Computed values

Mg-doped GaN (P63mc, 2.78% of Ga sites substituted, 1.2×10²¹ cm⁻³), periodically repeated neutral dopants, lattice constants fixed at the undoped r2SCAN values, no SOC
functional: r²SCAN
remark: the same calculation in HSE06 missed its lab check
calculated dopant-induced band-gap change ΔEg between host-derived band edges: 0.034 eV

dimerized Si0.5Ge0.5(100)-(2×1) with all dimer atoms singly capped by hydrogen, etch step (*Ge)2(*GeH)SiH + H2O(g) → (*Ge)(*GeH)SiH(OH) + *GeH (H2O breaking the Si-Ge back bond), central Si with r(Si–H) = 1.49 Å and r(Si–Ge) = 2.38, 2.39, 2.45 Å before reaction, scissile bond 2.39 Å, A_cell = 1.22 nm²
functional: HSE06-D3(BJ)//r2SCAN+rVV10
remark: its k-points omit Γ, so the gap may be too wide; one random arrangement of the alloy
calculated thin-slab bandgap (before the etch step, surface states included): 2.07 eV
pre-reaction highest occupied energy level of the slab with respect to vacuum: -5.27 eV
lowest unoccupied level of the slab relative to the vacuum level before reaction: -3.20 eV
calculated gap between the highest occupied and lowest unoccupied levels of the thin slab at the TS, including surface states: 1.84 eV
calculated thin-slab band gap including surface states with the products adsorbed: 2.15 eV

trigonal Cu2Al3 (No. 164), Cu–Al vacancy pair
functional: r²SCAN
remark: this method missed its lab check on diffusion in compounds; its lowest form is 2 × Cu vacancy plus Cu on Al's site; a lower path may exist
migration barrier in the basal plane: 0.92 eV
activation energy for diffusion in the basal plane (formation + migration), stoichiometric crystal at 300 °C: 1.50 eV
saddle-point energy relative to the unreconstructed defect, in the basal plane: 0.73 eV
c-axis migration barrier: 0.95 eV
activation energy for diffusion along c (formation + migration), stoichiometric crystal at 300 °C: 1.53 eV
activated-state energy for defect transport in the c direction, measured from the unreconstructed structure: 0.76 eV

the first transition state in the aqueous cleavage of the Si-N bond of Si(SiH3)(NH2)2-NHSiH3 (a cluster model of silicon-rich nitride) by F⁻, 3 further explicit waters, etchant at 1 mol/L, associative path; at this point: Si-F forms
functional: B3LYP-D4/C-PCM
Si-N bond distance (bond to the leaving group): 1.763 Å
imaginary frequency magnitude: 88 cm⁻¹
d(Si–F) of the forming bond: 2.371 Å
∠(incoming group···central atom–leaving group): 177 deg

clean Si(001)-2×1, reaction C (adatom) + Si (top layer) → C (top layer) + Si (adatom) (an adatom's exchange into the top layer), 2.36 nm² cell
functional: HSE06-D3(BJ)//r2SCAN+rVV10
remark: not checked against measurements
activation energy: 0.95 eV
reverse reaction barrier: 1.52 eV

fcc Cu(111)/Cu(111) interface with 3 × 10¹⁴ N atoms/cm² between the two sides, sequence from the lowest layer up, close-packed rows parallel, top and bottom leads aligned
functional: r²SCAN
remark: an idealized interface
Bader net charge per nm² of interface, N: -3.8 e/nm²

bilayer HfSe2 in antiparallel alignment as it slides from the AbC AcB to the AbC BaC configuration, compressive normal stress of 2 GPa across the layers, letters run bottom to top, capital letters denote anions
functional: HSE06-D3(BJ) on r2SCAN+rVV10 geometries
remark: not checked against measurements
shift in the vacuum electrostatic potential step, Δ(V_above − V_below): -136.1 mV
half the magnitude of the change in 2D out-of-plane polarization on switching: 0.603 pC/m

bare Co(0001), ordered monolayer of the phosphonic acid C11H23O3P (R-PO(OH)2 → RPO3H* + ½ H2, R = undec-10-enyl)
functional: r2SCAN+rVV10 on rev-vdW-DF2 geometries
remark: not checked against measurements; a small difference, which magnifies errors
differential reaction energy per molecule from 3.17 to 3.81 molecules/nm² (negative = favorable): -3.2 eV
differential reaction energy per molecule from 3.81 to 4.76 molecules/nm² (negative = favorable): -2.5 eV

gaseous C3H9B3Cl3N3 (SMILES CN1B(Cl)N(C)B(Cl)N(C)B1Cl), from the crystal with space group P-1, 4 formula units per primitive cell
functional: rev-vdW-DF2
electric dipole moment: 0.01 D
lowest harmonic frequency: 48 cm⁻¹
average B–Cl bond length: 1.785 Å
average B–N bond length: 1.434 Å

In-Ga-Zn oxide (amorphous, 4:1:1 metal atomic ratio), O atom (bonded to 2 In and 2 Zn; 1.69 Å from the defect) at interstitial H (charge -1; as a hydroxyl; nearest metals In at 2.3 Å, Zn at 2.4 Å, In at 2.5 Å, Zn at 2.5 Å and In at 2.7 Å)
functional: r²SCAN
remark: not checked against measurements; a learned potential made the glass; it may ionize in a larger cell; metals trap two of the electrons, and in HSE06 such forms are almost never as stable as charge +1; without the cell's charged background, about 0.2 eV higher per unit of positive charge; with the core hole its sign may differ
initial-state O 1s core-level shift (CLS) from the mean O binding energy in the defect-free film: -0.13 eV
change in the atom's initial-state O 1s binding energy on introducing the defect: 0.31 eV

the first transition state in the aqueous cleavage of the Si-Si bond of Si(OSiH3)(SiH3)2-SiH3 (a cluster model of silicon under its native oxide) by HF, 3 further explicit waters, etchant at 1 mol/L, associative path; at this point: Si-F forms and 2 H transfers
functional: ωB97M-V/SMD//B3LYP-D4
Si–Si(leaving group) Wiberg bond index: 0.95
partial charge on the central Si from IAO population analysis: 0.51 e
leaving-silicon IAO charge: 0.38 e
Si-F Wiberg bond order (forming bond): 0.23

gas-phase reaction CH2CHCHCH2 → CH2CCCH2 + H2
functional: transition-state theory on CCSD(T)//PBE0-D3(BJ) with Lindemann falloff
remark: the same calculation in ωB97M-V missed its lab check on main-group rates
log10 of the rate constant in s⁻¹ at 300 °C in 100 Pa of N2: -30.3